Computed values

When Te_Br (site 1 of 2) in Cs4HBr3 (space group Cmmm, orthorhombic) (16.7% Te) is calculated with HSE06 (remark: doubtful), the calculated gap between filled and empty levels is 0.884 eV and the largest spin moment on one atom is 0.818 μB.
When In2GaAlSb4 (space group P-4m2, tetragonal) is calculated with PBEsol+D3(BJ), the calculated gap between filled and empty levels is 0.000 eV.
When hexagonal-diamond Ge (space group P63/mmc, hexagonal) is calculated with r2SCAN, the calculated gap between filled and empty levels is 0.105 eV.
We ran r2SCAN+D3(BJ) on neutral V_W in WSSe (space group Pnnm, orthorhombic) (24-atom cell) and found that its calculated gap between filled and empty levels is 0.059 eV.
We ran PBEsol on C_S in PtS (space group P42/mmc, tetragonal) (1 in 16) and found that its calculated gap between filled and empty levels is 0.000 eV.
When Hg substituting for Ag in Ag2CdSiSe4 (space group I-42m) (1 in 8) is calculated with WC, the calculated gap between filled and empty levels is 0.000 eV.
We ran r2SCAN+D3(BJ)-ATM on Si substituting for As (site 1 of 2) in Zn2Sn2NAs3 (space group C2) (1 in 12) and found that its calculated gap between filled and empty levels is 0.000 eV.
We ran HSE06 on neutral V_Sb (next to 3 Al and 1 Ga) in Ga2AlSb3 (space group P63mc, hexagonal) (36-atom cell) and found that its calculated gap between filled and empty levels is 0.000 eV and its largest spin moment on one atom is 0.211 μB.
When Cu substituting for Ge in chalcopyrite ZnGeP2 (space group I-42d) (1 in 8) is calculated with HSE06 (remark: doubtful: a missing or small moment may come from starting with too little spin, or none), the calculated gap between filled and empty levels is 0.000 eV.
We ran PBEsol on As substituting for S (site 2 of 3) in Rb2Ag4S3 (space group C2/m) (1 in 12) and found that its calculated gap between filled and empty levels is 0.000 eV.
When Pb3Sn3Se2Te4 (space group P-1, triclinic) is calculated with MS-PBEl, the calculated gap between filled and empty levels is 0.023 eV.
We ran r2SCAN+D3(BJ)-ATM on Hg5ZnS6 (space group P3m1) and found that its calculated gap between filled and empty levels is 0.063 eV.
When LaPtSb (space group P63/mmc, hexagonal) is calculated with HSE06, the calculated gap between filled and empty levels is 0.049 eV.
We ran HSE06 on Sn_In (site 1 of 6) in In3P2Sb (space group Cm, monoclinic) (1 in 18) and found that its calculated gap between filled and empty levels is 0.000 eV.
When neutral V_Al (site 1 of 3) in Al6PAs5 (space group P-4m2, tetragonal) (48-atom cell) is calculated with HSE06, the calculated gap between filled and empty levels is 0.000 eV.
When SnGeSSe3 (space group P3m1, trigonal) is calculated with rVV10, the calculated gap between filled and empty levels is 0.000 eV.